PdC4N2H6Br2 (P21/c); r²SCAN+rVV10; shortest C–H bond length: 1.09 Å; shortest C–N bond length: 1.15 Å; shortest Pd–N bond length: 1.95 Å; shortest Pd–Br bond length: 2.44 Å
tetragonal Al5IrSr (P4/mmm); r2SCAN meta-GGA; shortest Ir–Al bond length: 2.56 Å; shortest Sr–Al bond length: 3.09 Å
tetragonal As4CrPt3Sr2 (P-4m2); r2SCAN meta-GGA; shortest Pt–As bond length: 2.52 Å; shortest Cr–As bond length: 2.62 Å; shortest Sr–As bond length: 3.34 Å
NaBeB3O6 (Pna21); r2SCAN meta-GGA; shortest B–O bond length: 1.33 Å; shortest Be–O bond length: 1.59 Å; shortest Na–O bond length: 2.33 Å
WPdPt14 (P4/mmm); r2SCAN meta-GGA; shortest W–Pt bond length: 2.73 Å; dNN(Pt–Pt): 2.75 Å; shortest Pd–Pt bond length: 2.76 Å
cubic Ag3BaF12Na4 (Im-3); r2SCAN meta-GGA; shortest Ag–F bond length: 2.09 Å; shortest Na–F bond length: 2.22 Å; shortest Ba–F bond length: 2.87 Å
monoclinic Br6PdZn (C2/m); r²SCAN+rVV10; shortest Pd–Br bond length: 2.48 Å; shortest Zn–Br bond length: 2.59 Å
tetragonal Co6GaV (P4/mmm); r2SCAN meta-GGA; dNN(Co–Co): 2.49 Å; shortest V–Co bond length: 2.49 Å; shortest Co–Ga bond length: 2.52 Å
monoclinic Bi2CrSe4 (C2/m); r²SCAN+rVV10; shortest Cr–Se bond length: 2.53 Å; shortest Bi–Se bond length: 2.77 Å
cubic Au12Ge (Im-3); r2SCAN meta-GGA; shortest Au–Ge bond length: 2.82 Å
monoclinic AgSb4 (P21/c); r²SCAN+rVV10; shortest Ag–Sb bond length: 2.82 Å; dNN(Sb–Sb): 2.85 Å
triclinic C16H11F3N2O3 (P-1); r²SCAN+rVV10; shortest C–H bond length: 1.08 Å; shortest C–O bond length: 1.21 Å; dNN(N–N): 1.31 Å; shortest C–F bond length: 1.35 Å; shortest C–N bond length: 1.36 Å; shortest O–N bond length: 1.36 Å
tetragonal P3Rh4TiY2 (P-4m2); r2SCAN meta-GGA; shortest Rh–P bond length: 2.32 Å; shortest Ti–Rh bond length: 2.47 Å; shortest Y–P bond length: 2.96 Å
orthorhombic Al2In9Sr3 (Immm); r2SCAN meta-GGA; shortest In–Al bond length: 2.87 Å; dNN(In–In): 2.90 Å; shortest Sr–Al bond length: 3.46 Å; shortest Sr–In bond length: 3.53 Å
monoclinic C15H14BrN (Cc); r²SCAN+rVV10; shortest C–H bond length: 1.08 Å; shortest C–N bond length: 1.28 Å; dNN(C–C): 1.38 Å; shortest C–Br bond length: 1.90 Å
tetragonal Bi2F4S (P42/mnm); r2SCAN meta-GGA; shortest Bi–F bond length: 2.40 Å; shortest Bi–S bond length: 2.93 Å
triclinic Cu2Ir2Zn5 (P-1); r2SCAN meta-GGA; shortest Ir–Zn bond length: 2.57 Å; shortest Cu–Zn bond length: 2.58 Å
rhombohedral Cl6HgNa2Tl (R3); r²SCAN+rVV10; shortest Hg–Cl bond length: 2.62 Å; shortest Na–Cl bond length: 2.74 Å; shortest Tl–Cl bond length: 2.75 Å
SrAgGa2 (R-3m); r2SCAN meta-GGA; shortest Ag–Ga bond length: 2.65 Å; shortest Sr–Ga bond length: 3.32 Å
tetragonal CoCr3Ir12 (P4/mmm); r2SCAN meta-GGA; shortest Co–Ir bond length: 2.68 Å; dNN(Ir–Ir): 2.68 Å; shortest Cr–Ir bond length: 2.69 Å
tetragonal Ge3Ir4La2Mg (P-4m2); r2SCAN meta-GGA; shortest Ir–Ge bond length: 2.48 Å; shortest Mg–Ir bond length: 2.60 Å; shortest La–Ir bond length: 3.20 Å
tetragonal B4O14Sr5Te (P4/mnc); r2SCAN meta-GGA; shortest B–O bond length: 1.35 Å; shortest Te–O bond length: 1.88 Å; shortest Sr–O bond length: 2.47 Å
triclinic C14H16MgN2O12 (P-1); r²SCAN+rVV10; shortest H–O bond length: 0.97 Å; shortest H–C bond length: 1.08 Å; shortest N–O bond length: 1.22 Å; shortest C–O bond length: 1.25 Å; dNN(C–C): 1.38 Å; shortest Mg–O bond length: 2.05 Å
trigonal Ba3MgO9Tc2 (P-3m1); r2SCAN meta-GGA; shortest Tc–O bond length: 1.92 Å; shortest Mg–O bond length: 2.11 Å; shortest Ba–O bond length: 2.84 Å